compound & case & functional & remark & result \\
\hline
aqueous cleavage of the Ga-O bond of Ga(OH)2(H2O)-OSn(OH)3 (a cluster model of an oxide of In, Ga, Zn or Sn, such as IGZO or ITO) by H2O2 (keeping its O-O bond) & plus 3 explicit H2O, etchant conc. 1 M, route beginning with attachment of the incoming group to the metal & ωB97M-V/C-PCM//B3LYP-D4 & this method missed its lab check; the change with temperature is unreliable; the metal has fewer neighbors than in many solids, so may react far more easily than its film; the metal may hold too few waters; ωB97M-V's barriers on metals are below measured ones; forms with a further bridge, which can be much lower, were left out & log10(k$_{Eyring}$/s⁻¹) per bond at 80 °C with 1 mol/L etchant 2.9 \\
Al–Br bond cleavage in Al(CH$_{3}$CH(CH$_{2}$)CH$_{3}$)Br* to give Al(CH$_{3}$CH(CH$_{2}$)CH$_{3}$)* and Br* on Al-terminated Al$_{3}$Ta(110) & - & r2SCAN+rVV10//rev-vdW-DF2 & the same calculation in rev-vdW-DF2 missed its lab check & reaction barrier measured from the adsorbed reactant 0.46 eV \\
clean Cu(111) & reaction AlMe3 → AlMe2* + Me* (AlMe3 = trimethylaluminium) at a full inhibitor layer of acetic acid (bound by AcOH → C2H3O2* + ½ H2; 6.7 per nm²), less one molecule per cell,, 1.48 nm² periodic slab model & r2SCAN+rVV10 & not checked against measurements; from a constrained structure, not a true saddle; the inhibitors move aside, over an unknown barrier; the true top may be higher & TS energy relative to separated reactants -0.45 eV; transition-state energy relative to the adsorbed state 0.79 eV; shift of the transition-state energy by the inhibitor, inhibited less uninhibited surface, each at its best site 0.46 eV \\
ClF3 adsorbed on amorphous SiO2 with 4.1 Si-CH3 per nm² & coverage 0.69 per nm², reacted: split into FCl (unbound), CH3F (with CH3 from the surface, unbound) and F (on Si), 2 Cl-F bonds opened & r2SCAN+rVV10 & not checked against measurements; one small patch, and a learned potential made the glass; other products may be lower & adsorption energy of the reacted state relative to the gas-phase molecule (negative if exothermic) -5.96 eV \\
amorphous mixed oxide of indium, gallium and zinc in the atomic proportions 5:1:6 & Zn atom (with a share of the trapped electrons; neighbours O at 1.99, 2.00 and 2.01 Å; nearest metal Ga at 2.54 Å; 1.72 Å from the defect) at an O vacancy (charge 0; the missing O was bonded to 1 In, 1 Ga and 1 Zn; nearest metals Ga at 1.5 Å, Zn at 1.7 Å, In at 2.4 Å, Zn at 3.2 Å and In at 3.7 Å) & r2SCAN & such values missed their lab check; a learned potential made the glass & electric quadrupole interaction constant C_Q(⁶⁷Zn) 8.5 MHz; electric field gradient asymmetry parameter 0.51 \\
dissociation of adsorbed SiClI into SiCl* and I* on Si-terminated C54 TiSi$_{2}$(111) & - & rev-vdW-DF2 & not checked against measurements & reaction energy with each species adsorbed separately -0.13 eV \\
Ag_Ti in Al$_{3}$Ti(110) (Al-terminated, site depth 1.3 Å) & off-site relaxation of Ag & r2SCAN+rVV10 on rescaled rev-vdW-DF2 geometries & the same calculation in rev-vdW-DF2 missed its lab check on pure metals & Ag_Ti defect formation energy with chemical potentials from solid Ag and solid Ti 1.79 eV; energy of segregation from the corresponding site 4.0 Å deep to this site (negative if favorable) 0.06 eV \\
a-InGaZnO$_{4}$ cooled at a rate of 3 × 10¹² K/s & O atom (bonded to 2 In and 2 Zn at 1.96 to 2.41 Å), defect-free quenched configuration #2 & r2SCAN with semicore states & such values missed their lab check; a learned potential made the glass & ¹⁷O NMR quadrupolar coupling parameter C_Q 2.54 MHz \\
bulk GaAs (F-43m) in which 3.7% of the arsenic sites are occupied by carbon (impurity density 8.1×10²⁰ cm⁻³) & periodic neutral impurities, r2SCAN lattice of the undoped host, spin-orbit coupling neglected & LAK on r2SCAN geometries & the same calculation in HSE06 missed its lab check & computed energy gap change due to doping, between the band edges of host character -0.295 eV \\
the gas-phase reaction Zr(tBu)Cl3 → ZrCl3 + tBu & - & a collision-limit estimate on ωB97M-V//PBE0-D3(BJ) & not checked against measurements & log₁₀ of the upper-bound high-pressure-limit rate coefficient in s⁻¹ at 200 °C -8.3; log₁₀ of the upper-bound high-pressure-limit rate coefficient in s⁻¹ at 300 °C -3.4; log₁₀ of the upper-bound high-pressure-limit rate coefficient in s⁻¹ at 400 °C 0.0 \\
CoCl(CO)$_{2}$⁻ formation through loss of neutral CO in DEA to gaseous CoCl(CO)$_{3}$ & - & ωB97M-V//ωB97X-D3(BJ) & not checked against measurements; a ground state's spin is unsure; spin-contaminated & thermochemical reaction threshold ΔE(0 K) -0.73 eV \\
the gas-phase dissociative electron attachment e⁻ + MoO2Cl2(AsH3) → MoO2Cl(AsH3)⁻ + Cl & - & r2SCAN-D4//ωB97X-D3(BJ) & not checked against measurements; a ground state's spin is unsure & thermochemical reaction threshold ΔE(0 K) 1.89 eV \\
Au(CO)⁺ formation from gaseous AuCl(CO)⁺ by neutral loss of Cl & - & ωB97M-V//ωB97X-D3(BJ) & not checked against measurements & dissociation energy D_0 1.68 eV \\
pristine RuAl (110) facet & F atom (bonded to Al and 2 Ru of the surface) of reacted NF3 (split into N (on Al and Ru) and 3 × F (on Al and Ru)), at a coverage of 1.00/nm² & RPBE ΔSCF on r2SCAN+rVV10 geometries & not checked against measurements; other products may be lower & F 1s BE shift (after adding the work function of the surface without adsorbates, reference: F attached to N in NF$_{3}$ vapor) -5.72 eV \\
Si–Cl cleavage reaction of SiCl$_{3}$-Cl with HF$_{2}$⁻ in water & 3 extra explicit H2O, [etchant] = 1 M, associative pathway & PBE0-D3(BJ)/SMD//B3LYP-D4 & this method missed its lab check; the change with temperature is unreliable & log10(k$_{Eyring}$/s⁻¹) per bond at 80 °C with 1 mol/L etchant 3.8 \\
a free-standing (010) film of 8 cation layers cut from polar orthorhombic (Pca21) ZrO2 & polar axis c, with 2 H2O taken up on each face per 27 Å² cell & one-shot HSE06 on r2SCAN+rVV10 orbitals and geometries & the same calculation in r2SCAN+rVV10 missed its lab check & surface energy γ (mean of both faces, relative to the crystal and free H2O at 0 K) -0.1 J/m²; binding energy per adsorbed H$_{2}$O relative to the pristine film (negative for favorable binding) -1.507 eV \\